Calculations on a free-standing 2D crystal of Ge2PtS2Te2 (space group C2/m) (2 layers) with DFT-LDA yield an EA of 5.16 eV.

Calculations on a free-standing 2D crystal of PtHf2S3Se3 (space group Cm) (1 layer) with r2SCAN+rVV10 yield an EA of 4.78 eV.

With HSE12s, we obtain for the (110) surface of LaOH (space group F-43m) (11.9 Å film) an EA of 0.85 eV.

Calculations on OsRbCsO4(100) (space group I-4) (16.6 Å film) with DFT-LDA yield an EA of 3.52 eV.

Calculations on SnBa5S6(010) (space group C2/m) (19.9 Å film) with SCAN+rVV10 yield an EA of 1.17 eV.

Calculations on a free-standing 2D crystal of ordered Sn0.6Ge0.4Se2 (space group C2/m) (1 layer) with rVV10 yield an EA of 5.79 eV.

Calculations on the point defect Se_I in a sheet of strontium hydride iodide (SrHI) (1 in 8) with DFT (PBEsol) yield an EA of 5.69 eV.

Calculations on a free-standing 2D crystal of SnSSe (space group C2/c) (3 layers) with r2SCAN+rVV10 yield an EA of 5.23 eV.

With r2SCAN meta-GGA, we obtain for the (100) surface of In2PSb (space group Ima2) (10.9 Å film) an EA of 4.10 eV.

With HSE06 hybrid DFT, we obtain for CoBa2B2O6(100) (space group C2/m) (8.3 Å film) (remark: not the ground state) an EA of 0.72 eV.

With r2SCAN+rVV10, we obtain for Ti3MgO6(11-20) (space group R-3) (5.2 Å film) an EA of 3.81 eV.

Calculations on a thin (11-20)-oriented layer of Ga4N3P (about 8 Å thick (on the ordered crystal's own axes)) with HSE12 (remark: doubtful: this k-mesh is coarse for a metal) yield an EA of 3.82 eV.

With HSE06 hybrid DFT, we obtain for a thin (11-20)-oriented layer of HgSrO2 (about 12 Å thick, with Cd for the outermost Hg) an EA of 1.78 eV.

With HSE06 hybrid DFT, we obtain for the (110) surface of Tl2ReCl2Br4 (space group C2/m) (5.7 Å film) (remark: not the ground state) an EA of 4.22 eV.

Calculations on the (10-10) surface of SrCa2Te3 (space group P-3m1) (11.8 Å film) with DFT (PBEsol) yield an EA of 2.94 eV.

With r2SCAN meta-GGA, we obtain for a sheet of TeAsCl (remark: doubtful) an EA of 3.46 eV.

With r2SCAN meta-GGA, we obtain for SnCs2Cl4Br2(100) (space group I4/mmm) (15.0 Å film) an EA of 4.58 eV.

Calculations on AlIn2AsSb2(100) (space group I-4m2) (8.8 Å film) with r2SCAN meta-GGA yield an EA of 3.85 eV.

Calculations on ordered Cd0.5Hg0.5S0.5Se0.5(100) (space group Pmn2_1) (10.6 Å film) with DFT-LDA yield an EA of 4.96 eV.

With PBEsol+D3, we obtain for Cu2MgSiSSe3(010) (space group Cm) (4.0 Å film) an EA of 3.19 eV.

Calculations on Cs2PoAt6(111) (space group Fm-3m) (6.9 Å film) with HSE06 hybrid DFT yield an EA of 3.90 eV.

Calculations on the (010) surface of Mg2Zn3S4Se (space group Cm) (7.8 Å film) with HSE06 hybrid DFT yield an EA of 3.07 eV.

Calculations on a free-standing 2D crystal of CuC3NH4I (space group P-1) (2 layers) with r2SCAN+D3(BJ) yield an EA of 3.44 eV.

With HSE06 hybrid DFT, we obtain for Al2GaB2As5(11-20) (space group R3m) (7.5 Å film) an EA of 4.06 eV.

With HSE06 hybrid DFT, we obtain for the (010) face of calcium peroxide (CaO2) (space group Pna2_1) (3.6 Å film) an EA of 1.70 eV.

Calculations on a free-standing 2D crystal of ordered GaTe0.5S0.5 with r2SCAN meta-GGA yield an EA of 4.07 eV.

With DFT-LDA, we obtain for TlKI2(11-20) (space group R-3m) (4.9 Å film) an EA of 2.19 eV.

Calculations on a free-standing 2D crystal of Pt2SnSe6 (space group P-31m) (2 layers) with HSEsol yield an EA of 4.32 eV.

With MS-B86bl, we obtain for BeSrAsH(11-20) (space group P3m1) (4.0 Å film) an EA of 2.12 eV.

With DFT-LDA, we obtain for BiCa4Te2I(100) (space group I4/mmm) (15.8 Å film) an EA of 3.27 eV.

Calculations on the (11-20) surface of In3Ga2P4Sb (space group R3m) (4.1 Å film) with HSE06 hybrid DFT yield an EA of 3.50 eV.

Calculations on a free-standing 2D crystal of PbIn2F4 (space group I4/mmm) (1 layer) with HSE06 hybrid DFT yield an EA of 2.30 eV.